r2SCAN gives RhSn (space group Pnma) a net spin moment of 0.00 μB/atom.
r2SCAN predicts that CrVO4-type VPO4 (space group Cmcm) has a net spin moment of 0.00 μB/atom.
r2SCAN+rVV10 predicts that Be2TeSe (space group I-42d) has a net spin moment of 0.00 μB/atom.
r2SCAN+U predicts that monoclinic MnPdO4 (space group P21/c, monoclinic) has a net spin moment of 0.00 μB/atom.